{"formula": "Nb5CN4", "sg": "I4/m", "case": "neutral O interstitial, 30-atom cell", "xc": "r2SCAN meta-GGA", "density of states within about 0.4 eV of the Fermi energy [states/eV per atom]": 0.359}
{"formula": "Cl3 Cs2 Li1", "sg": "P2₁/m", "case": "Te(Cl) (7-fold site), 1/12 substitution", "xc": "TASK", "M_tot per cell [μB]": 1, "largest single-site spin moment (m_max) [μB]": 0.390}
{"formula": "rock-salt YSb(001) surface", "sg": "Fm-3m", "case": "15.3 Å thick", "xc": "revPBE", "remark": "doubtful: it includes the strain energy of another functional's geometry", "surface energy [J/m2]": 0.48}
{"formula": "Al2 Ga1", "sg": "C2/c", "case": "neutral Al(Ga), gallium-rich, 36 atoms/cell", "xc": "PET-OMAD-S (machine-learned potential)", "defect formation enthalpy ΔHf [eV]": -0.09}
{"formula": "Cd2ZnSeTe2", "sg": "Imm2", "xc": "DFT-LDA", "a-axis length [Å]": 4.313, "unit-cell parameter b [Å]": 4.345, "cell parameter along the c axis [Å]": 18.46, "ρ_calc [g/cc]": 5.993, "⟨dNN⟩ [Å]": 2.615, "avg. distance from Se to its 4 NNs [Å]": 2.554}
{"formula": "Co1 Fe3(010) surface", "sg": "Cmmm", "case": "4.0 Å thick", "xc": "DFT (PBEsol)", "⟨dNN⟩ [Å]": 2.364, "height difference between the highest and lowest nuclei in the film [Å]": 1.952, "min. internuclear distance [Å]": 2.299}
{"formula": "TaNb3O8", "sg": "Cmmm", "case": "(010) surface, 7.0 Å film", "xc": "r2SCAN meta-GGA", "computed bandgap energy [eV]": 0.00}
{"formula": "I1 Li1 O4", "sg": "I4₁/a", "case": "2D form, thickness 1 layer", "xc": "HSE06@PBE", "electron affinity [eV]": 5.14}